Computed values

Cd2Sn2As3P (space group C2), (20-1) surface
functional: r²SCAN
γ_surf: 0.61 J/m²

orthorhombic Ti3CO2 (space group Fddd), (102) surface plane
functional: r²SCAN
γ_surf: 1.64 J/m²

Ta2N (space group P-31m), (20-21) surface
functional: r²SCAN
γ_surf: 2.95 J/m²

hexagonal Zr2Hf (space group P6/mmm), (11-20) surface plane
functional: r²SCAN
γ_surf: 1.96 J/m²

Ca2YSe3 (space group P-3m1), (10-12) surface
functional: r²SCAN
γ_surf: 0.50 J/m²

cubic Co4VTa (space group F-43m), (110) surface plane
functional: r²SCAN
γ_surf: 2.81 J/m²

trigonal SrCl2·6H2O (space group P321), (10-10) surface plane
functional: r2SCAN+rVV10
γ_surf: 0.28 J/m²

orthorhombic In2IrSr (space group Cmcm), (112) surface plane
functional: r2SCAN+rVV10
γ_surf: 1.07 J/m²